First-principles data

Q: What does r²SCAN give for As substituting for Te (site 1 of 2) in Pb8Se5Te3 (C2/m) (1 in 9)?
A: The energy of substitution is 1.45 eV.

Task: estimate the r²SCAN result for Ti substituting for Sc (6-fold site) in Sc2Ir (Fd-3m) (1 in 16).
Answer: energy of substitution -0.25 eV

Task: estimate the HSE06 result for S substituting for O in Sr3GeO (Pnma) (1 in 8) (remark: doubtful: it includes the strain energy of another functional's geometry).
Answer: energy of substitution 2.09 eV

Task: estimate the optB86b-vdW result for antimony incorporated on the selenium sublattice (Sb<sub>Se</sub>) (site 3 of 4) in Hf<sub>2</sub>ZrSnSe<sub>8</sub> (P2/m, #10) (1 in 16) (remark: doubtful: it includes the strain energy of another functional's geometry).
Answer: energy of substitution 1.41 eV

Task: estimate the rev-vdW-DF2 result for I substituting for Te in 2H-WTe2 (P63/mmc) (1 in 16).
Answer: energy of substitution 0.83 eV

Q: What does r²SCAN give for platinum incorporated on the tin sublattice (Pt<sub>Sn</sub>) in rutile stannic oxide (1 in 8)?
A: The energy of substitution is 3.97 eV.

Q: What does PET-OMAD-S (machine-learned potential) give for zirconium incorporated on the yttrium sublattice (Zr<sub>Y</sub>) in CaYRh<sub>4</sub>Ge<sub>4</sub> (P4/mmm, #123) (1 in 4)?
A: The energy of substitution is 1.19 eV.

Q: What does WC give for niobium incorporated on the zirconium sublattice (Nb<sub>Zr</sub>) (site 1 of 2) in Zr<sub>3</sub>MoRu<sub>2</sub>Si<sub>3</sub> (Cm, #8) (1 in 9) (remark: doubtful: it includes the strain energy of another functional's geometry)?
A: The energy of substitution is 0.71 eV.

Q: What does HSE06 give for germanium incorporated on the sulfur sublattice (Ge<sub>S</sub>) in stannite CCdTS (1 in 16) (remark: doubtful: it includes the strain energy of another functional's geometry)?
A: The energy of substitution is 3.05 eV.

Task: estimate the SevenNet-0 (machine-learned potential) result for cadmium incorporated on the copper sublattice (Cd<sub>Cu</sub>) (next to 4 Au, 4 Cu and 4 Zn) in Au<sub>2</sub>Cu<sub>3</sub>Zn<sub>3</sub> (Pmmm, #47) (1 in 12).
Answer: energy of substitution 0.15 eV

Task: estimate the PBEsol result for cobalt incorporated on the manganese sublattice (Co<sub>Mn</sub>) (next to 10 Ir and 2 Mn) in Mn<sub>3</sub>Ir<sub>5</sub> (Cmmm, #65) (1 in 12) (remark: doubtful: the cells may be in different spin or electronic states, so their differences needn't come from the stated change).
Answer: energy of substitution 1.86 eV

Q: What does PET-OMat-S (machine-learned potential) give for phosphorus incorporated on the selenium sublattice (P<sub>Se</sub>) in wurtzite magnesium selenide (1 in 24)?
A: The energy of substitution is 2.06 eV.